[DFT-LDA] Ga₅AlAsSb₅ (Pmm2, orthorhombic): atomic volume = 26.9 Å3/atom
[GGA-PBEsol] Y₃ScO₆ (R3, rhombohedral): atomic volume = 13.5 Å3/atom
[GGA-PBEsol] Sr₂BiNbO₆ (P4/mmm, tetragonal): atomic volume = 15.0 Å3/atom
[MACE-MPA-0 (machine-learned potential)] AlB3P4 (P-43m): atomic volume = 13.4 Å3/atom
[MACE-MPA-0 (machine-learned potential)] LiCrRu₂ (Fm3̄m, cubic): atomic volume = 12.3 Å3/atom
[r2SCAN meta-GGA] NaLi5Sb2 (P3m1): atomic volume = 21.4 Å3/atom
[GFN1-xTB (tight binding)] Ti₃SnC₄ (P4̄3m, cubic): atomic volume = 12.1 Å3/atom
[GGA-PBE] TaNbW₂C₄ (P2/m, monoclinic), -0.5% biaxial strain in the (100) plane: atomic volume = 10.8 Å3/atom
[GGA-PBEsol] InAlO₃ (R3̄c, rhombohedral): atomic volume = 10.0 Å3/atom
[PBE+D3(BJ)] Ga₂TeSe (P6̄m2, hexagonal): atomic volume = 27.2 Å3/atom
[GGA-PBE] BaCaTi₂O₆ (Amm2, orthorhombic), -0.5% biaxial strain in the (001) plane: atomic volume = 12.6 Å3/atom
[MACE-MPA-0 (machine-learned potential)] Ta₂AsP (Imm2, orthorhombic): atomic volume = 16.5 Å3/atom